Relaxed structures from a DFT study of the step GaMe3 → GaMe2* + Me* on bare Ir(111)

They can include metastable forms, forms that only their symmetry keeps from distorting, and reference structures, such as a clean host or a free molecule. Many lattices were held, and may come from another functional. Learned potentials proposed many of the starting structures, and made any amorphous part.

A slab (3 C, 1 Ga, 9 H and 64 Ir atoms), relaxed in r2SCAN+rVV10 with the first 32 atoms held:
77
Lattice="10.8437 0 0 -5.4218 9.3909 0 0 0 21" pbc="T T F"
Ir 0 1.565 4.75
Ir 2.711 1.565 4.75
Ir 5.422 1.565 4.75
Ir 8.133 1.565 4.75
Ir -1.355 3.913 4.75
Ir 1.355 3.913 4.75
Ir 4.066 3.913 4.75
Ir 6.777 3.913 4.75
Ir -2.711 6.261 4.75
Ir 0 6.261 4.75
Ir 2.711 6.261 4.75
Ir 5.422 6.261 4.75
Ir -4.066 8.608 4.75
Ir -1.355 8.608 4.75
Ir 1.355 8.608 4.75
Ir 4.066 8.608 4.75
Ir 1.355 0.783 6.963
Ir 4.066 0.783 6.963
Ir 6.777 0.783 6.963
Ir 9.488 0.783 6.963
Ir 0 3.13 6.963
Ir 2.711 3.13 6.963
Ir 5.422 3.13 6.963
Ir 8.133 3.13 6.963
Ir -1.356 5.478 6.963
Ir 1.355 5.478 6.963
Ir 4.066 5.478 6.963
Ir 6.777 5.478 6.963
Ir -2.711 7.826 6.963
Ir 0 7.826 6.963
Ir 2.711 7.826 6.963
Ir 5.422 7.826 6.963
Ir 0.007 0.004 9.154
Ir 2.717 0.003 9.155
Ir 5.424 0 9.152
Ir -1.349 2.347 9.155
Ir 4.071 2.346 9.176
Ir 6.778 2.346 9.15
Ir 1.366 2.358 9.183
Ir -2.705 4.69 9.158
Ir 0.017 4.686 9.178
Ir 2.707 4.681 9.181
Ir 5.423 4.689 9.152
Ir -4.063 7.04 9.151
Ir -1.348 7.04 9.158
Ir 1.36 7.037 9.156
Ir 4.067 7.035 9.154
Ir 2.715 9.388 9.153
Ir -0.013 1.552 11.334
Ir 8.132 1.56 11.339
Ir -1.376 3.907 11.334
Ir 6.789 3.918 11.333
Ir -2.713 6.262 11.34
Ir -0.006 6.281 11.333
Ir 2.716 6.277 11.336
Ir 5.424 6.265 11.336
Ir -4.071 8.603 11.335
Ir -1.354 8.595 11.334
Ir 1.359 8.611 11.34
Ir 4.072 8.605 11.34
Ir 5.45 1.549 11.387
Ir 2.703 1.55 11.365
Ir 4.076 3.928 11.362
Ir 1.334 3.927 11.477
Ga 4.041 2.362 13.505
C 1.175 4.021 13.59
H 0.34 4.661 13.887
H 1.008 3.014 13.981
H 2.098 4.44 14.002
H 2.154 0.603 14.124
H 4.757 4.768 14.254
C 3.072 0.984 14.572
H 6.003 3.556 14.58
C 4.928 3.753 14.615
H 3.77 0.149 14.687
H 2.858 1.431 15.546
H 4.561 3.653 15.64

A slab (3 C, 1 Ga, 9 H and 64 Ir atoms), relaxed in rev-vdW-DF2 with the first 32 atoms held:
77
Lattice="10.8437 0 0 -5.4218 9.3909 0 0 0 21" pbc="T T F"
Ir 0 1.565 4.75
Ir 2.711 1.565 4.75
Ir 5.422 1.565 4.75
Ir 8.133 1.565 4.75
Ir -1.355 3.913 4.75
Ir 1.355 3.913 4.75
Ir 4.066 3.913 4.75
Ir 6.777 3.913 4.75
Ir -2.711 6.261 4.75
Ir 0 6.261 4.75
Ir 2.711 6.261 4.75
Ir 5.422 6.261 4.75
Ir -4.066 8.608 4.75
Ir -1.355 8.608 4.75
Ir 1.355 8.608 4.75
Ir 4.066 8.608 4.75
Ir 1.355 0.783 6.963
Ir 4.066 0.783 6.963
Ir 6.777 0.783 6.963
Ir 9.488 0.783 6.963
Ir 0 3.13 6.963
Ir 2.711 3.13 6.963
Ir 5.422 3.13 6.963
Ir 8.133 3.13 6.963
Ir -1.356 5.478 6.963
Ir 1.355 5.478 6.963
Ir 4.066 5.478 6.963
Ir 6.777 5.478 6.963
Ir -2.711 7.826 6.963
Ir 0 7.826 6.963
Ir 2.711 7.826 6.963
Ir 5.422 7.826 6.963
Ir 0.006 0.003 9.169
Ir 2.715 0.004 9.17
Ir 5.423 0.001 9.167
Ir -1.349 2.347 9.169
Ir 4.07 2.346 9.188
Ir 6.777 2.346 9.166
Ir 1.365 2.359 9.196
Ir -2.706 4.691 9.172
Ir 0.015 4.687 9.191
Ir 2.706 4.682 9.195
Ir 5.421 4.69 9.168
Ir -4.064 7.041 9.166
Ir -1.349 7.041 9.172
Ir 1.359 7.038 9.17
Ir 4.066 7.036 9.169
Ir 2.714 9.389 9.167
Ir -0.013 1.555 11.363
Ir 2.702 1.554 11.391
Ir 5.446 1.551 11.414
Ir 8.131 1.561 11.367
Ir -1.376 3.907 11.362
Ir 4.072 3.927 11.389
Ir 6.786 3.918 11.362
Ir -2.715 6.263 11.369
Ir -0.007 6.281 11.362
Ir 2.714 6.276 11.364
Ir 5.422 6.264 11.366
Ir -4.071 8.604 11.365
Ir -1.356 8.598 11.363
Ir 1.358 8.611 11.368
Ir 4.07 8.606 11.37
Ir 1.333 3.927 11.506
Ga 4.047 2.357 13.569
C 1.158 4.03 13.626
H 0.3 4.656 13.915
H 1.009 3.013 14.022
H 2.076 4.477 14.041
H 2.152 0.59 14.181
H 4.754 4.779 14.317
C 3.075 0.966 14.641
H 6.026 3.566 14.635
C 4.942 3.76 14.682
H 3.78 0.125 14.755
H 2.859 1.418 15.623
H 4.578 3.65 15.717

A slab (3 C, 1 Ga, 9 H and 64 Ir atoms), relaxed in PBEsol with the first 32 atoms held:
77
Lattice="10.8437 0 0 -5.4218 9.3909 0 0 0 21" pbc="T T F"
Ir 0 1.565 4.75
Ir 2.711 1.565 4.75
Ir 5.422 1.565 4.75
Ir 8.133 1.565 4.75
Ir -1.355 3.913 4.75
Ir 1.355 3.913 4.75
Ir 4.066 3.913 4.75
Ir 6.777 3.913 4.75
Ir -2.711 6.261 4.75
Ir 0 6.261 4.75
Ir 2.711 6.261 4.75
Ir 5.422 6.261 4.75
Ir -4.066 8.608 4.75
Ir -1.355 8.608 4.75
Ir 1.355 8.608 4.75
Ir 4.066 8.608 4.75
Ir 1.355 0.783 6.963
Ir 4.066 0.783 6.963
Ir 6.777 0.783 6.963
Ir 9.488 0.783 6.963
Ir 0 3.13 6.963
Ir 2.711 3.13 6.963
Ir 5.422 3.13 6.963
Ir 8.133 3.13 6.963
Ir -1.356 5.478 6.963
Ir 1.355 5.478 6.963
Ir 4.066 5.478 6.963
Ir 6.777 5.478 6.963
Ir -2.711 7.826 6.963
Ir 0 7.826 6.963
Ir 2.711 7.826 6.963
Ir 5.422 7.826 6.963
Ir 0.006 0.004 9.14
Ir 2.716 0.003 9.142
Ir 5.423 0.001 9.139
Ir -1.349 2.347 9.141
Ir 6.778 2.347 9.138
Ir -2.705 4.691 9.143
Ir 5.423 4.69 9.139
Ir -4.063 7.041 9.137
Ir -1.349 7.041 9.143
Ir 1.36 7.038 9.142
Ir 4.066 7.035 9.14
Ir 2.715 9.388 9.139
Ir 4.069 2.347 9.161
Ir 1.365 2.358 9.169
Ir 0.016 4.686 9.164
Ir 2.706 4.682 9.168
Ir 2.704 1.549 11.341
Ir -0.015 1.551 11.309
Ir 8.132 1.561 11.312
Ir -1.378 3.907 11.308
Ir 4.077 3.929 11.338
Ir 6.789 3.918 11.308
Ir -2.713 6.262 11.312
Ir -0.007 6.282 11.308
Ir 2.716 6.279 11.31
Ir 5.423 6.265 11.31
Ir -4.072 8.603 11.309
Ir -1.354 8.594 11.308
Ir 1.359 8.611 11.312
Ir 4.071 8.605 11.312
Ir 5.449 1.549 11.355
Ir 1.333 3.927 11.432
Ga 4.004 2.379 13.482
C 1.163 4.029 13.533
H 0.274 4.611 13.829
H 1.067 3.007 13.937
H 2.059 4.524 13.946
H 2.14 0.576 14.053
H 4.734 4.775 14.229
C 3.037 0.995 14.532
H 5.977 3.54 14.564
C 4.896 3.751 14.599
H 3.763 0.177 14.681
H 2.777 1.456 15.5
H 4.517 3.65 15.63
